{"formula": "diamond cubic Si", "case": "substitutional Ga complexed with substitutional Sn, charge 0, spin 1/2, about C3v symmetry, nucleus: Ga with 3 Si at 2.36 to 2.37 Å and 1 Sn at 2.66 Å, part of the defect, 2.66 Å from the atom with the most spin", "xc": "PBEsol on HSE06 geometries", "remark": "probably depends on the cell's size", "spin-up minus spin-down electron count in the atom's Voronoi cell [electrons]": 0.079}
{"formula": "monoclinic HfO₂", "sg": "P2₁/c", "case": "Au atom occupying a Hf lattice site, charge -2, spin 1/2, about C1 symmetry, nucleus: Hf with 7 O at 2.05 to 2.29 Å, 3.04 Å from the atom with the most spin", "xc": "PBEsol on HSE06 geometries", "spin-up minus spin-down electron count in the atom's Voronoi cell [electrons]": 0.001}
{"formula": "4H-CSi", "case": "Ni atom occupying a Si lattice site, 4H polytype, charge 0, spin 1, on the hexagonal site of Si, about Cs symmetry, nucleus: Si with 4 C at 1.87 to 1.89 Å, 3.11 Å from the atom with the most spin, mean of 2 alike", "xc": "hybrid DFT (HSE06)", "spin-up minus spin-down electron count in the atom's Voronoi cell [electrons]": 0.013, "local s-channel spin population (PAW-sphere projection) [electrons]": 0.002, "PAW-sphere p spin population of the atom [electrons]": 0.004, "atomic d spin population ρd (PAW sphere) [electrons]": 0.003}